DFT results

According to transition-state theory with Eckart tunneling on r²SCAN-D4//ωB97X-D3(BJ), the gas-phase ligand-exchange reaction BBr₂CH₂CH₃ + Zn(C₂H₅)₂ → BBr(CH₂CH₃)₂ + Zn(C₂H₅)Br (remark: not checked against measurements; overstated, as the saddle lies below the reactants) has a log10 of the rate constant in cm³ molecule⁻¹ s⁻¹ (100 °C, high-pressure limit) of -16.1, a log10 of the rate constant in cm³ molecule⁻¹ s⁻¹ (200 °C, high-pressure limit) of -16.2, a log10 of the rate constant in cm³ molecule⁻¹ s⁻¹ (300 °C, high-pressure limit) of -16.2 and a log10 of the rate constant in cm³ molecule⁻¹ s⁻¹ (400 °C, high-pressure limit) of -16.2.

At the HSE06 hybrid DFT level, Sc on Hf's site next to Y on Hf's site in HfZrO4 (Pc) (polar orthorhombic phase, Hf and Zr in alternate (001) planes, charge -1, spin 1/2, about C1 symmetry, nucleus: O with 1 Hf at 2.08 Å, 1 Sc at 2.19 Å, 1 Zr at 2.22 Å and 1 O at 2.33 Å, 2.33 Å from the atom with the most spin) (remark: this charge is never the stable one) shows a net p spin on the atom (in its PAW sphere) of 0.345 electrons.

According to HSE06 ΔSCF on r²SCAN geometries, the F-Na pair (F_O–Na_Mg) in rocksalt magnesium oxide (charge 0, atom: F with 5 Mg at 2.09 to 2.22 Å and 1 Na at 2.22 Å, part of the defect) (remark: such values missed their lab check, which had only other elements) has a core-level F 1s binding-energy shift (relative to F on O's site at charge +1) of -0.59 eV.

At the DD-PBE0 on r²SCAN+rVV10 geometries level, the 8-formula-unit CaTiO₃ perovskite supercell with 2 Na substituted for Ca and 2 Ta for Ti (single quasirandom supercell with P1 symmetry at zero stress) (remark: not checked against measurements) shows a calculated band gap of 4.1 eV.

According to RPBE//rev-vdW-DF2, dissociation of adsorbed cyclo[C(CH₂O)CHCHCHCH] into cyclo[C(CHO)CHCHCHCH]* and H* on Rh(100) has an activation barrier from the adsorbed reactant of 0.75 eV.

At the r2SCAN meta-GGA level, the 12 non-hydroxyl O atoms (those within 4 Å of the defect) at interstitial H (charge +1; as a hydroxyl; nearest metals Ga at 2.4 Å, Ga at 2.7 Å, In at 2.8 Å, In at 2.8 Å and In at 2.8 Å) in amorphous indium-gallium oxide (1:1 In:Ga) (remark: not checked against measurements; a learned potential made the glass; without the cell's charged background, about 0.2 eV higher per unit of positive charge) shows a mean initial-state O 1s binding-energy shift (relative to the same atoms without the defect) of 0.19 eV.

At the HSE06 on r²SCAN geometries level, a Ga atom (bonded to 4 O at 1.81 to 1.90 Å) (the 2nd highest in coupling of 3 such) in a-InGaZnO (In:Ga:Zn = 1:4:1) (melt-quench model no. 6, without defects) (remark: such values missed their lab check; a learned potential made the glass; the sign means little, as η is near 1) shows a quadrupole coupling C_Q of ⁷¹Ga of 14.6 MHz.

According to LAK on r²SCAN geometries, a Zn atom (bonded to 4 O; 2.44 Å from the defect) at interstitial H (charge +1; as a hydroxyl; nearest metals Zn at 2.4 Å, Zn at 2.6 Å, Ga at 2.6 Å, In at 2.8 Å and Ga at 2.8 Å) in a-InGaZnO (In:Ga:Zn = 1:1:2) (remark: such values missed their lab check; a learned potential made the glass) has a quadrupole coupling C_Q of ⁶⁷Zn of 18.4 MHz.

According to DFT-LDA, perovskite CaTiO₃:In,Nb (1 In_Ti + 1 Nb_Ti per 8 f.u.) (lowest-energy configuration found, zero stress, space group P1, pseudocubic axes a ≤ b ≤ c, single-domain response at 0 K and constant strain) (remark: the same calculation in r2SCAN+rVV10 missed its lab check; the cell is polar, so this may be a frozen ferroelectric's response; r2SCAN+rVV10 overestimates undoped CaTiO3's permittivity) has a mean static permittivity of 162, a static permittivity along a of 164, a static permittivity along b of 225 and a static permittivity along c of 96.4.

At the r2SCAN meta-GGA level, a free-standing 2.88 nm thick (101) film of Al3Ti (I4/mmm) (D022 structure, 33 atomic layers, both faces Al-terminated and cut 0.87 Å above the next Al layer, 300 K, current along [1-1-1]) (remark: not checked against measurements) shows a ballistic conductance per width (Fermi level shifted by -0.2 eV) of 19.2 G₀/nm, a ballistic conductance per width (Fermi level shifted by -0.1 eV) of 17.3 G₀/nm, a ballistic conductance per width (Fermi level shifted by +0.1 eV) of 14.0 G₀/nm and a ballistic conductance per width (Fermi level shifted by +0.2 eV) of 11.8 G₀/nm.

At the DFT (PBEsol) level, HfO₂:(Mg,Nb) in the polar Pca2₁ phase, on 6.25% and 12.5% of cation sites respectively (cell relaxed to zero stress, single Hf₂₆Nb₄Mg₂O₆₄ SQS, all units switched together via the tetragonal structure) (remark: the same calculation in r2SCAN+rVV10 missed its lab check; the tetragonal structure is distorted; real films switch at far lower fields) shows an intrinsic coercive field from the path's steepest slope (forward) of 12.1 MV/cm and an intrinsic coercive field from the path's steepest slope (backward) of 13.5 MV/cm.

According to r2SCAN meta-GGA, an In atom (with a share of the trapped electrons; neighbours O at 2.06, 2.28, 2.43 and 2.48 Å; nearest metal Ga at 2.70 Å; 1.53 Å from the defect) at an O vacancy (charge 0; the missing O was bonded to 1 In and 2 Ga; nearest metals Ga at 1.5 Å, In at 1.5 Å, Ga at 2.5 Å, Ga at 3.3 Å and In at 3.4 Å) in amorphous indium-gallium oxide (1:2 In:Ga) (remark: such values missed their lab check, which had only other elements; a learned potential made the glass) has a quadrupole coupling C_Q of ¹¹⁵In of -383 MHz and a field-gradient asymmetry η of 0.59.